Calculated properties

Task: estimate the r²SCAN+rVV10 with independent particles and G0W0's gap, where absorption reaches 1 per μm result for palladium(IV) oxide (space group Pnnm) (gap: G0W0, wavelength: 248, thickness: 500) (remark: by direct transitions alone, 0.39 eV above the indirect gap).
Answer: photon energy at α = 1 × 10⁴ cm⁻¹ 1.27 eV

Q: What does ensemble Monte Carlo (on r²SCAN's valleys corrected by HSE06) give for Cd<sub>2</sub>InAsS<sub>2</sub> (space group Imm2) (bands: hse06, direction: fastest, kelvin: 300, field: 100, length: 50)?
A: The peak drift velocity v<sub>p</sub> of electrons is 2.20 10⁷ cm/s, the E-field to attain 90% of max. electron velocity is 19 kV/cm, the field E<sub>peak</sub> of maximum electron drift velocity is 26 kV/cm, the (v<sub>peak</sub> − v<sub>d</sub>(2E_peak))/v<sub>peak</sub> for electrons is 31 %, the electron ⟨v⟩ over the first 50 nm travelled at F = 100 kV/cm is 3.98 10⁷ cm/s and the Monte Carlo electron mobility along the field is 1600 cm2/V·s.

Task: estimate the r2SCAN result for Fe2VAl (space group Fm-3m).
Answer: density 6.96 g/cm^3, E<sub>compound</sub> − E<sub>competing</sub> phases -43 meV/atom and atomization energy per atom 4.66 eV per atom

Task: estimate the Meep, on r²SCAN with the gap of G0W0 from r²SCAN result for Pb<sub>3</sub>Ti<sub>4</sub>SnW<sub>4</sub>O<sub>24</sub> (space group P1) (gap: G0W0, wavelength: 532, pitch: 239, height: 266).
Answer: zone efficiency of a planar lens at 532 nm 60 %

Task: estimate the r²SCAN, for the best-conducting or the mean polarisation result for CaNd<sub>3</sub>Te<sub>4</sub> (space group Cmmm).
Answer: lowest plasmon energy (best-conducting or mean polarization) 1.89 eV

Task: estimate the r²SCAN+rVV10 result for Rb2CdGeS4 (space group Pca21) (temperature: 300).
Answer: four-phonon (4ph) share of scattering among the phonons responsible for heat transport at 300 K from the Peierls–Boltzmann equation in r2SCAN 22.8 % and phonon mean free path at 50% cumulative lattice thermal conductivity at 300 K (BTE, r2SCAN) 12.2 nm

Q: What does r²SCAN+rVV10 give for ZrSb<sub>4</sub>O<sub>8</sub> (space group P-4b2)?
A: The density is 5.32 g/cm^3, the E<sub>compound</sub> − E<sub>competing</sub> phases is 104 meV/atom and the atomization energy per atom is 4.96 eV per atom.

Task: estimate the Boltzmann transport at a constant relaxation time (r²SCAN's bands fitted to HSE06's, with spin-orbit coupling) result for Ag<sub>3</sub>SbTe<sub>4</sub> (space group I-42m) (temperature: 300, bands: hse06, doping: 20).
Answer: p-type Seebeck coefficient S (CRTA, p = 10²⁰ cm⁻³, T = 300 K) 78 μV K⁻¹, conductivity effective mass at a hole concentration of 10²⁰ cm⁻³ and 300 K 0.46 m0, N<sub>v</sub>*K* for holes (p = 10²⁰ cm⁻³, T = 300 K) 1.4, maximum p-type power factor at 300 K (τ = 10 fs) 3.5 μW/(cm K²), (S²σ)_max for hole doping along the highest-PF axis (CRTA, τ = 10 fs, T = 300 K) 3.7 μW/(cm K²) and p-type power factor anisotropy at 300 K (best-axis peak over worst-axis value at the same doping) 1.1

Task: estimate the r2SCAN result for VCr<sub>2</sub>Ge (space group Fm-3m).
Answer: maximum on-site magnetic moment 2.15 Bohr magnetons, spontaneous magnetization 0.67 T and magnitude of the spin polarisation P at the Fermi energy 93 %

Task: estimate the G0W0 from r²SCAN result for C<sub>12</sub>H<sub>11</sub>BNF<sub>3</sub> (space group P1).
Answer: offset of the lowest direct bandgap above the fundamental bandgap in one-shot GW before excitonic corrections 0.02 eV

Task: estimate the G0W0 from r²SCAN result for Sc<sub>2</sub>CF (space group P4/mmm).
Answer: G0W0 electron lifetime at 2 eV 3.0 fs, inelastic mean free path (IMFP) of 2 eV electrons from G₀W₀ 1.0 nm, inelastic mean free path (IMFP) of 5 eV electrons from G₀W₀ 0.3 nm, G0W0 hole lifetime at 2 eV 8.7 fs and inelastic scattering length of holes at 2 eV in the G0W0 approximation 3.2 nm

Q: What does r²SCAN+rVV10 give for Ba2Ga2GeP2N8 (space group Pmn21)?
A: The density is 5.43 g/cm^3, the E<sub>compound</sub> − E<sub>competing</sub> phases is 87 meV/atom and the atomization energy per atom is 4.86 eV per atom.